Formula; Symmetry; System; Functional; Remark; ΔE_sub [eV]
RuPt12Pd3; P4/mmm; Au substituting for Pt (site 4 of 5), 1 in 24; SevenNet-l3i5 (machine-learned potential); -; 0.42
stannite Cu2HgGeS4; I-42m; Pt substituting for Hg, 1 in 4; r²SCAN+rVV10; -; 0.84
Sn6CGe5; P1, No. 1; substitutional Si on the Ge site (SiGe) (site 5 of 5), on 1 of 10 sublattice sites; MACE-MPA-0 (machine-learned potential); -; 0.25
InFe4Ti; F-43m, No. 216; substitutional Sc on the Ti site (ScTi), on 1 of 4 sublattice sites; BEEF-vdW; doubtful: it includes the strain energy of another functional's geometry; 0.01